Calculated properties

| compound | method | remark | solute segregation energy from the preferred site in bulk molybdenum (negative for binding) [eV] |
|---|---|---|---|
| Si diffusion along the Σ7 (321)[-111] symmetric tilt grain boundary in bcc Mo | PBEsol | the same calculation in r2SCAN missed its lab check | -0.92 |